Simulation summary

1. FeSb2, (001) thin film, around 8 angstroms thick, outermost iron swapped out for nickel: r2SCAN near-Fermi-level density of states (DOS, window half-width ≈ 0.2 eV) 0.702 states/eV per atom, spin polarization near the Fermi level -33.18 %, maximum site-projected spin moment 2.300 μ_B
2. BeGeAs2 [P3m1]: rSCAN near-Fermi-level density of states (DOS, window half-width ≈ 0.2 eV) 0.034 states/eV per atom
3. TiSi [Cmmm], (100) face, slab thickness = 5.4 Å: r2SCAN+rVV10 near-Fermi-level density of states (DOS, window half-width ≈ 0.2 eV) 0.781 states/eV per atom
4. BaMgSi [P4/nmm], (100) face, slab thickness = 9.2 Å: PBEsol near-Fermi-level density of states (DOS, window half-width ≈ 0.2 eV) 0.274 states/eV per atom
5. CoB, (100) thin film, around 8 angstroms thick, outermost cobalt swapped out for manganese: PBE near-Fermi-level density of states (DOS, window half-width ≈ 0.2 eV) 0.501 states/eV per atom, spin polarization near the Fermi level -43.40 %, maximum site-projected spin moment 2.824 μ_B
6. BaCu2PAs [I4mm], (100) face, slab thickness = 4.1 Å: WC (remark: doubtful) near-Fermi-level density of states (DOS, window half-width ≈ 0.2 eV) 0.347 states/eV per atom
7. ordered Sn0.5Ge0.5, (100) thin film, around 11 angstroms thick, outermost tin swapped out for silicon: PBEsol near-Fermi-level density of states (DOS, window half-width ≈ 0.2 eV) 0.433 states/eV per atom
8. ordered NiGe0.5Si0.5 [P21]: r2SCAN near-Fermi-level density of states (DOS, window half-width ≈ 0.2 eV) 0.344 states/eV per atom
9. GaAl2, (001) thin film, approximately 9 Å thick, {111} in cubic notation, with cadmium replacing the outermost aluminum: PBE near-Fermi-level density of states (DOS, window half-width ≈ 0.2 eV) 0.361 states/eV per atom
10. hexagonal MoP, (11-20) face, slab thickness = 8.1 Å: optB88-vdW near-Fermi-level density of states (DOS, window half-width ≈ 0.2 eV) 0.971 states/eV per atom
11. LaNi2B2C [I4/mmm], (100) face, slab thickness = 5.7 Å: r2SCAN+rVV10 near-Fermi-level density of states (DOS, window half-width ≈ 0.2 eV) 0.511 states/eV per atom
12. VSe2 [P-3m1], sheet, 2 layers: LDA near-Fermi-level density of states (DOS, window half-width ≈ 0.2 eV) 0.772 states/eV per atom, maximum site-projected spin moment 0.001 μ_B
13. IrO2 [P42/mnm], (100) face, slab thickness = 6.8 Å: LDA near-Fermi-level density of states (DOS, window half-width ≈ 0.2 eV) 0.720 states/eV per atom
14. ZrTiSi2 [Pmn21], (100) surface, 7.5 Å film: PBE near-Fermi-level density of states (DOS, window half-width ≈ 0.2 eV) 0.583 states/eV per atom
15. CdCrSe2 [R3m], (11-20) surface, 6.2 Å film: PBEsol near-Fermi-level density of states (DOS, window half-width ≈ 0.2 eV) 0.384 states/eV per atom, spin polarization near the Fermi level 99.89 %, maximum site-projected spin moment 3.662 μ_B
16. Pt2GeSi [Pmn21]: LDA near-Fermi-level density of states (DOS, window half-width ≈ 0.2 eV) 0.229 states/eV per atom